Calculated properties

With PBEsol, we obtain for Y substituting for Zr in PbZrO3 (Imma) (1 in 6) a substitution energy of 2.20 eV. With r2SCAN, we obtain for a (10-10)-oriented Y$_{3}$IrAg$_{2}$ surface (P-3m1) (thickness t = 4.3 Å) a theoretical band gap of 0.00 eV. Calculations on a neutral Pb antisite on the Cd site (Pb$_\text{Cd}$) in SrPbCdO$_{2}$Cl$_{2}$ (Cm) (28 atoms per supercell, pure elements as reference) with MACE-MPA-0 (machine-learned potential) yield a formation energy of 0.53 eV. Calculations on substitutional Zn on the Fe site (Zn$_\text{Fe}$) in NbFe$_{2}$ (Fd-3m) (1/16 substitution) with PBEsol yield a density of states within about 0.4 eV of the Fermi energy of 1.278 states/eV per atom, a spin polarisation of the electronic states near the Fermi level of -2.21 % and a maximum local spin moment of 1.177 Bohr magnetons. With PBEsol, we obtain for a (110)-oriented La$_{2}$ScAg surface (P4mm) (thickness t = 10.0 Å) a surface formation energy of 0.89 J m⁻². Calculations on substitutional Li on the Ir site (Li$_\text{Ir}$) in rutile iridium oxide (1/8 substitution) with PBEsol yield a substitution energy of -1.51 eV. Calculations on TaWCo$_{3}$ (Cc) with PBEsol yield a V/N of 12.6 A^3/atom. Calculations on a (110)-oriented Sr$_{2}$MgZn surface (Fm-3m) (thickness t = 11.2 Å) with r²SCAN+D3(BJ)-ATM yield a surface formation energy of 0.60 J m⁻². With HSE12s, we obtain for In3GaAl2P6 (Cm) a theoretical band gap of 2.13 eV. Calculations on a (110)-oriented lead hafnate surface (C2/m) (thickness t = 14.9 Å) with PBEsol yield a CBM depth below vacuum of 2.56 eV. Calculations on a neutral La-site vacancy (V$_\text{La}$) in La$_{2}$Au$_{3}$AgAl$_{4}$ (P-4m2) (30 atoms per supercell, pure elements as reference) with PET-MAD-S 1.6 (machine-learned potential) yield a formation energy of 4.05 eV. With LDA, we obtain for Ca substituting for Sn in A15 Nb3Sn (Pm-3n) (1 in 8) a density of states within about 0.4 eV of the Fermi energy of 1.137 states/eV per atom. Calculations on Y$_{2}$Pd$_{2}$Al (P4/mbm) with SevenNet-0 (machine-learned potential) yield an elastic stiffness c44 of 24.59 GPa, a Poisson's ratio ν$_{H}$ in the Hill approximation of 0.402, a polycrystalline longitudinal elastic wave velocity v$_{l}$ of 4.129 km/s, an isotropic aggregate V$_{S}$ of 1.669 km/s and a θ$_{D}$ from the mean sound velocity of 202.1 K. Calculations on a free-standing 2D crystal of AgBrCl (Cm) (2-layer slab) with LDA yield a density of states within about 0.2 eV of the Fermi energy of 0.695 states/eV per atom. With vdW-DF2, we obtain for Pb substituting for Cu in KCuS (Pnma) (1 in 8) a net μ$_{spin}$ per cell of 0.998 Bohr magnetons and a maximum local spin moment of 0.206 Bohr magnetons. With r2SCAN, we obtain for a (110)-oriented HfTiMoNi surface (P4mm) (thickness t = 11.2 Å) an E$_{vac}$ − E$_{F}$ of 4.20 eV. With SCAN+rVV10, we obtain for a (100) surface slab of Fr$_{2}$SnI$_{4}$ (thickness ≈ 12 Å, indices referred to the ordered cell, Br substituted for the outermost I) a theoretical band gap of 1.66 eV. With PBEsol, we obtain for a neutral N-site vacancy (V$_\text{N}$) (site 1 of 2) in In$_{3}$NPAs (Cm) (supercell of 36 atoms) a theoretical E$_{gap}$ (HOMO-LUMO) of 0.000 eV. With r2SCAN, we obtain for a neutral Zr-site vacancy (V$_\text{Zr}$) in Zr$_{4}$TaN$_{4}$ (I4/m) (supercell of 36 atoms) a density of states within about 0.4 eV of the Fermi energy of 0.359 states/eV per atom. Calculations on V$_{2}$Pt (Fmmm) with r2SCAN yield a lattice parameter a of 3.752 Å, a unit cell dimension b of 3.753 Å, a length of lattice vector c of 11.89 Å, a mass density of 11.78 g/cm3, an avg. NN distance r$_{NN}$ of 2.653 Å and a closest atom–atom distance of 2.653 Å. With r²SCAN+rVV10, we obtain for CoNi$_{2}$Cu$_{2}$ (I4mm) a total magnetic moment per atom of 0.60 Bohr magnetons per atom. With HSE06, we obtain for Pd$_{2}$AuZn (P4/mmm) an elastic stiffness c33 of 172.1 GPa, an elastic stiffness c44 of 84.36 GPa, a Poisson's ratio ν$_{H}$ in the Hill approximation of 0.367, a polycrystalline longitudinal elastic wave velocity v$_{l}$ of 4.036 km/s, an isotropic aggregate V$_{S}$ of 1.851 km/s and a θ$_{D}$ from the mean sound velocity of 249.6 K. Calculations on a (010)-oriented BaMg$_{5}$Pt$_{2}$ surface (Immm) (thickness t = 12.2 Å) with r2SCAN yield an E$_{vac}$ − E$_{F}$ of 3.14 eV. Calculations on Mg2Zn4GeO8 (I4/mmm) with PBEsol yield an average electron effective mass of 0.25 m0.